Formula; Case; Theory; Remark; Result
the reaction SiHCl2* → SiCl2* + H* on Si/Ti-terminated C54-TiSi2(131) (axes a < b < c); -; harmonic transition-state theory on rev-vdW-DF2; "this method missed its lab check on barriers; the barrier may be too low, as DFT didn't follow the whole path"; "log10 of the forward rate constant in s⁻¹ (200 °C) 6.6; log10 of the forward rate constant in s⁻¹ (300 °C) 7.8; log10 of the forward rate constant in s⁻¹ (400 °C) 8.6; log10 of the backward rate constant in s⁻¹ (300 °C, per site at unit coverages) 4.8"
H-saturated Si(100)-(2×1) dimer surface, one H per dimer atom; reaction Si-H* + SiH2(NEt2)2 → Si-SiH2(NEt2)* + HNEt2 (ligand exchange on a hydrogen-ended surface), slab model with a 1.18 nm² lateral cell; HSE06-D3(BJ)//r²SCAN+rVV10; "not checked against measurements; a higher saddle may lie on the way; a lower path may exist; crowded by its periodic images; the by-product is still bonded; the saddle covers only part of the step; the saddle may be that of another motion"; reverse barrier (from the adsorbed products) 0.21 eV